DFT results

Q: What does r²SCAN give for PbBeO3 (C2/m)?
A: The bulk modulus is 141 GPa.

Q: What does r²SCAN give for MnSn2 (I4/mcm)?
A: The bulk modulus is 56 GPa.

Task: estimate the GGA-PBE result for Ti2Sb (I4/mmm).
Answer: bulk modulus 111 GPa

Task: estimate the r2SCAN+rVV10 result for cubic K2PtI6.
Answer: bulk modulus 17 GPa

Q: What does r2SCAN+rVV10 give for AuInTe2 (Ibam)?
A: The bulk modulus is 23 GPa.

Q: What does r²SCAN give for W2CoNiSi2 (Amm2)?
A: The bulk modulus is 297 GPa.

Q: What does r²SCAN give for L21 YAu2In?
A: The bulk modulus is 101 GPa.

Q: What does r2SCAN+rVV10 give for RbK2TbV2O8 (P-3m1)?
A: The bulk modulus is 54 GPa.

Task: estimate the r²SCAN result for CsCd4As3 (R-3m).
Answer: bulk modulus 39 GPa

Task: estimate the GGA-PBE result for WC-type CrC (no spin).
Answer: bulk modulus 344 GPa

Task: estimate the r2SCAN+rVV10 result for Na2LiSb (P4/nmm).
Answer: bulk modulus 27 GPa

Task: estimate the r²SCAN result for EuPtAs (I4_1md).
Answer: bulk modulus 96 GPa

Task: estimate the r²SCAN result for PtAu7In2 (Amm2) (no spin).
Answer: bulk modulus 140 GPa

Q: What does GGA-PBE give for NdReB2 (Pnma)?
A: The bulk modulus is 189 GPa.

Task: estimate the r²SCAN result for NbAuAl (Cmcm).
Answer: bulk modulus 177 GPa

Q: What does GGA-PBE give for SmNi3Zn2 (P6/mmm)?
A: The bulk modulus is 118 GPa.